| Formula | Space group | Case | Method | Remark | Result |
|---|---|---|---|---|---|
| rock-salt PbSe | Fm-3m | La on Pb's site | HSE06 hybrid DFT | a further charge may be stable; this method missed its lab check | highest stable charge 1 e; lowest stable charge 0.00 e |
| bare monoclinic ZrO2(-111) | - | F atom (bonded to Cl) of intact adsorbed ClF3, coverage 0.75 per nm² | r2SCAN ΔSCF on r2SCAN+rVV10 geometries | not checked against measurements; at best metastable, as a reacted form is lower | initial-state part of the F 1s shift (relative to F bonded to Cl in gaseous ClF3, 1.61 Å from its heavy neighbour) -2.91 eV |
| dinickel silicide (Ni2Si) | Pnma | helium interstitial migration | r2SCAN meta-GGA | not checked against measurements; an unconverged hop may be higher | migration barrier for diffusion in three dimensions (without zero-point energy) 0.68 eV; migration barrier for diffusion in three dimensions (with zero-point energy) 0.62 eV |
| bare rutile TiO2(110) | - | ordered monolayer of the sulfonic acid C12H26O3S (R-SO3H → RSO3* + H*, R = dodecyl, H* on a surface anion), 5.23 molecules per nm², 2 per cell | BEEF-vdW on rev-vdW-DF2 geometries | this kind of calculation missed its lab check; sensitive to the slab's thickness; such changes were mostly too negative; not every molecule is bonded to the surface; protons moved, so the layer isn't quite the equation's product | change in work function on coating (the step in the vacuum level, with no band bending) -1.08 eV |
| interstitial O near the interface of amorphous Al2O3 on amorphous SiO2 | - | 2.0 Å into the amorphous Al2O3 from interface 1, bonded to 3 Al at charge +2, bonded to 4 Al at charge -2 | r2SCAN meta-GGA | one site in one model; the glass itself may hold the carrier; includes a wider rearrangement of the stack; the defect moves or rebonds away from this site; not converged with the cell's size; an unsure charge correction; the same calculation in HSE06 missed its lab check | transition level above valence band of amorphous Al2O3 (+1/-2) 0.32 eV |
| Br adatom on free-standing monolayer 2H-MoTe2 | - | - | HSE06 hybrid DFT | not checked against measurements | binding energy of the free neutral atom to the sheet (positive if bound) 0.84 eV |
| amorphous 2:1:3 indium-gallium-zinc oxide | - | O atom (neighbours Zn at 1.98 Å (which has 4 O), Zn at 2.00 Å (5 O), Zn at 2.08 Å (4 O), In at 2.18 Å (5 O); 2.71 Å from the defect) at an O vacancy (charge +2; the missing O was bonded to 2 In and 1 Zn; nearest metals Zn at 2.3 Å, In at 2.3 Å, In at 2.8 Å, In at 3.1 Å and In at 3.2 Å) | r2SCAN with a full core hole | such values missed their lab check; a learned potential made the glass | shift of the onset of the O K-edge absorption (relative to the same atom without the defect) -0.33 eV; shift of the centroid of the O K-edge absorption (relative to the same atom without the defect) 0.13 eV |
| reaction Al(Me-amd)(CH3)2* → Al(CH3)2* + Me-amd* on Al-terminated NiAl(100) | - | Me-amd: N,N'-dimethylacetamidinate | rev-vdW-DF2 | the barrier may be far too high, as the path may not begin at the reactant's lowest pose | Al-N distance in the transition state (breaking bond) 2.75 Å; magnitude of the transition state's imaginary frequency (rigid slab) 41 cm-1; zero-point correction to the forward barrier 0.03 eV |
| reaction MoBr* → Mo* + Br* on Mo/Si-terminated tetragonal MoSi2(110) | - | - | RPBE//rev-vdW-DF2 | the saddle has no imaginary mode on a rigid slab | activation barrier from the adsorbed reactant 1.00 eV |
| β-Si3N4(0001) with 6.0 NH2/nm² and 6.0 NH/nm² | - | band of the bend of CH bonded to two C and Ru (mixed with the C-C stretch of CH bonded to two C and Ru; the 2nd highest in wavenumber of 4 such; 2 modes per cell) at the reacting site after the step N-H* + RuCp2 → N-Ru(C5H5)* + CpH, cell area 1.5 nm² | HSE06-D3(BJ) | not checked against measurements; the product may have lower forms | infrared intensity (per cell, field normal to the surface) 0.1 km/mol |
| COH* → OH* + C* on the (101) facet of θ-CuAl2, Al/Cu-terminated | - | - | harmonic transition-state theory on r2SCAN+rVV10//rev-vdW-DF2 | the same calculation in rev-vdW-DF2 missed its lab check on barriers; the surface itself rearranges; a lower minimum than the products' lies just after the saddle | log10 of the backward rate constant in s⁻¹ (300 °C, per site at unit coverages) -3.8 |
| CH3CH2I(a) → CH2CH2I(a) + H(a) on Ru(0001) precovered with 1.3 2,4-dimethylpentadienyl/nm² | - | 1.59 nm² cell, dmpd: 2,4-dimethylpentadienyl | rev-vdW-DF2 | the saddle is mainly another motion than the bond's breaking; a reactant or product has no intact minimum; further bonds break past the saddle | C-H distance in the transition state (breaking bond) 1.16 Å; magnitude of the transition state's imaginary frequency (rigid slab) 81 cm-1; net Bader charge on the adsorbate in the transition state -0.09 e; zero-point correction to the forward barrier -0.07 eV |
| tungsten (W) | Im-3m | freestanding 1.12-nm-thick (110)-oriented thin film, 5-atomic-layer slab, ordered H adsorption on the top side at a coverage of 7 × 10¹⁴ atoms/cm², conduction along [001] at 300 K | PBEsol + non-self-consistent spin-orbit coupling on rescaled r2SCAN geometries | not checked against measurements | ballistic conductance per width (Fermi level shifted by -0.2 eV) 12.3 G₀/nm; ballistic conductance per width (Fermi level shifted by -0.1 eV) 12.7 G₀/nm; ballistic conductance per width (Fermi level shifted by +0.1 eV) 15.2 G₀/nm; ballistic conductance per width (Fermi level shifted by +0.2 eV) 15.4 G₀/nm |
| SiO2(101) surface (α-cristobalite) bearing 4.9 OH/nm² as single silanols | - | reaction O-Co(C5H5)* + MeOH → O-Co(OMe)* + CpH (co-reactant's ligand exchange; following O-H* + CoCp2 → O-Co(C5H5)* + CpH; the grafted Co is bonded to one O and one OH of the surface), 1.63 nm² surface cell | RPBE//r2SCAN+rVV10 | r2SCAN+rVV10 missed its lab check on barriers; a spin crossing wasn't calculated; the reference surface isn't in its lowest form; the reference surface relaxed to a lower form | transition-state energy (relative to the separated reactants) 0.85 eV; reverse barrier (from the adsorbed products) 0.76 eV |
| cubic Sc2O3 | Ia-3 | N on O's site, charge +2, C1 symmetry, atom: the defect's N, with 1 O and 3 Sc as neighbours | r2SCAN meta-GGA | - | on-site force constant (stiffest axis, with all other atoms held) 32.1 eV/Å²; on-site force constant (middle axis, with all other atoms held) 12.6 eV/Å²; on-site force constant (softest axis, with all other atoms held) 2.78 eV/Å² |
| rutile SnO2 | P42/mnm | Al on Sn's site next to Al on Sn's site, in its lowest form at each charge | r2SCAN meta-GGA | the pair may not be bound; not checked against measurements | transition level above valence band (-1/-2) 0.74 eV; pressure coefficient of the transition level's height above the valence band (-1/-2) 5 meV/GPa; pressure coefficient of the transition level's depth below the conduction band (-1/-2) 49 meV/GPa |